First-principles data

With r²SCAN ΔSCF on r²SCAN+rVV10 geometries, we obtain for a C atom (in C2H6Al; bonded to 3 H and Al; one of 2 alike) of reacted AlMe3 (split into C2H6AlF (with F from the slab, with no bond to the surface) and CH3 (on Si)) on β-Si3N4(0001) with 6.0 F and 6.0 NH per nm² (coverage 0.67 per nm²) (remark: not checked against measurements; other products may be lower) a C 1s XPS chemical shift vs. gas-phase Al(CH3)3 (its C bonded to 3 H and Al) of -0.16 eV, an initial-state contribution to the C 1s core-level shift relative to C bonded to 3 H and Al in gas-phase AlMe3 of 0.66 eV and a final-state (screening) part of the C 1s shift (relative to C bonded to 3 H and Al in gaseous AlMe3) of -0.82 eV.

Calculations on a C atom (in C3H7Cl2Si; bonded to 2 H, C and Si) of the adsorbed product of the step O-H* + Si(nPr)Cl3 → O-Si(nPr)Cl2* + HCl on amorphous SiO2 with 4.1 OH per nm² (coverage 0.69 per nm²) with PBEsol ΔSCF on r²SCAN+rVV10 geometries (remark: not checked against measurements; one small patch, and a learned potential made the glass; the surface is metastable, as it has a lower form; the product may have lower forms) yield a core-level C 1s binding-energy shift (relative to C bonded to 2 H, C and Si in gaseous Si(nPr)Cl3) of -0.57 eV.

With PBEsol ΔSCF on r²SCAN+rVV10 geometries, we obtain for a C atom (bonded to H, 2 C and Zr; one of 5 alike) of intact adsorbed ZrCp(NMe2)3 on clean amorphous InGaZnO4 (surface coverage 0.86 nm⁻²) (remark: not checked against measurements; one small patch, and a learned potential made the glass; at best metastable, as a reacted form is lower) a core-level C 1s binding-energy shift (relative to C bonded to H, 2 C and Zr in gaseous ZrCp(NMe2)3) of 0.83 eV.

Calculations on a C atom (in CO; bonded to O, and to Ru of the surface) of the adsorbed product of the step Ru(dmbd)(CO)3 → Ru(dmbd)(CO)2* + CO* (dmbd = 2,3-dimethylbutadiene) on Ru(0001) with one hcp-bound O atom per four top-layer Ru atoms (2×2 periodicity) (surface coverage 0.99 nm⁻²) with RPBE ΔSCF on r²SCAN+rVV10 geometries (remark: not checked against measurements; the product may have lower forms) yield a C 1s core-level shift (work function of the adsorbate-free surface added) with respect to C bound to O and Ru in gaseous Ru(dmbd)(CO)3 of -2.24 eV.